Simulation summary

HfRuSi (Pnma, no. 62)
functional: BLYP
remark: doubtful: it includes the strain energy of another functional's geometry
ΔEf: -0.71 eV per atom

CrMn2Ni5 (I4/mmm, no. 139)
functional: PBEsol
remark: doubtful
ΔEf: -0.06 eV per atom

Fr4HgAsP (P2_1/m, no. 11)
functional: PBEsol
remark: doubtful: it relaxed to a cell whose proportions differ from the given one's by over 8%
ΔEf: -0.34 eV per atom

Ga2PbBr6 (R3, no. 146)
functional: r2SCAN+D3(BJ)
ΔEf: -1.12 eV per atom

BeZnTe2 (Pmc21)
functional: PBEsol+D3(BJ)
ΔEf: -0.30 eV per atom

In6Al2Sb3P3As2 (Cm)
functional: MS2
remark: doubtful: it includes the strain energy of another functional's geometry
ΔEf: -0.19 eV per atom

TiTa2Ge2 (P4/mbm)
functional: r2SCAN
ΔEf: -0.47 eV per atom

Ba2GaSn6 (Fm-3m)
functional: PET-OMAD-S (machine-learned potential)
ΔEf: -0.41 eV per atom

TaTiSi (P4/mbm, no. 127)
functional: AM05
ΔEf: -0.73 eV per atom

InYZn (P-62m, no. 189)
functional: PBEsol
ΔEf: -0.48 eV per atom

Ta2MoGa2 (P4/mbm, no. 127)
functional: SG4
ΔEf: -0.26 eV per atom

SnPbSi6C4Ge4 (Amm2, no. 38)
functional: r2SCAN
ΔEf: 0.36 eV per atom